Computed values

| Compound | System | Method | Remark | Result |
|---|---|---|---|---|
| Cl substituting for Ir at the Σ3 (111)[1-10] symmetric tilt grain boundary in CsCl-type IrAl | one solute atom per 0.62 nm² | RPBE | not checked against measurements; the solute relaxes over 1 Å off that site | ΔE$_{seg}$ for the lowest-energy segregation site, bulk IrAl substitutional reference (negative = attractive) -2.64 eV |
| S substituting for Ir at the metastable form of the coincidence interface of IrAl(110) with O-terminated α-quartz SiO2(0001) | one solute atom per 1.27 nm², matched at 10:6 surface cells, rotated by 0°, SiO2 strained by 1.4% and -0.6% | RPBE | not checked against measurements; an idealized interface, with no sites tried inside the SiO2; the partner has distorted; the clean interface may be only metastable | ΔE$_{seg}$ for the lowest-energy segregation site, bulk IrAl substitutional reference (negative = attractive) -4.34 eV |
| Cl replacing Ir at the coincidence heterointerface of IrAl(110) and the Ta-terminated (0001) face of WC-prototype TaN | solute at an Ir site, 0.6 Å from the interface plane, 1.14 nm² of interface per solute atom, matching 9:16 surface unit cells, rotated 5.9°, TaN at -0.4% and -4.2% strain | r2SCAN meta-GGA | not checked against measurements; an idealized interface, with no sites tried inside the TaN | energy change on moving the solute from a substitutional site in bulk IrAl to the segregation site -1.69 eV |